1. bare tetragonal SrTiO3(001), TiO2-ended, ordered monolayer of the carboxylic acid C19H38O2 (R-COOH → RCOO* + H*, R = octadecyl, H* on a surface anion), grafting density 4.95 molecules/nm², 3 per simulation cell: BEEF-vdW on rev-vdW-DF2 geometries (remark: this kind of calculation missed its lab check; such changes were mostly too negative) ΔWF upon coating (vacuum-level offset, band bending not included) -0.68 eV